## LaN$_{2}$Th in R-3m
r2SCAN, for the best-conducting or the mean polarisation results
E$_{pl}$ of the lowest plasmon mode (best-conducting or average polarization): 1.96 eV

## La2ZnBi4 in P-4m2
r2SCAN, for the best-conducting or the mean polarisation results
remark: above a zero of ε1 at 1.43 eV that is too damped to count
E$_{pl}$ of the lowest plasmon mode (best-conducting or average polarization): 12.98 eV

## As$_{4}$Mo$_{5}$ in I4/m
r2SCAN, for the best-conducting or the mean polarisation results
remark: above a zero of ε1 at 0.91 eV that is too damped to count
E$_{pl}$ of the lowest plasmon mode (best-conducting or average polarization): 22.71 eV

## Ge$_{5}$La$_{8}$Te in I-4
r2SCAN, for the best-conducting or the mean polarisation results
remark: above a zero of ε1 at 0.58 eV that is too damped to count
E$_{pl}$ of the lowest plasmon mode (best-conducting or average polarization): 13.35 eV

## CrGeNb in P-62m, wavelength: 633, thickness: 10
PBEsol, for the best-conducting or the mean polarisation results
remark: above a zero of ε1 at 0.28 eV that is too damped to count
E$_{pl}$ of the lowest plasmon mode (best-conducting or average polarization): 7.00 eV

## Se$_{3}$Zr$_{2}$ in C2/m
r2SCAN, for the best-conducting or the mean polarisation results
remark: above a zero of ε1 at 1.97 eV that is too damped to count
E$_{pl}$ of the lowest plasmon mode (best-conducting or average polarization): 19.43 eV

## hexagonal Pr₂AgSi₃ in P6/mmm
r2SCAN, for the best-conducting or the mean polarisation results
remark: above a zero of ε1 at 0.79 eV that is too damped to count
E$_{pl}$ of the lowest plasmon mode (best-conducting or average polarization): 14.12 eV

## NZr$_{3}$ in R-3c
r2SCAN, for the best-conducting or the mean polarisation results
remark: above a zero of ε1 at 0.67 eV that is too damped to count
E$_{pl}$ of the lowest plasmon mode (best-conducting or average polarization): 13.67 eV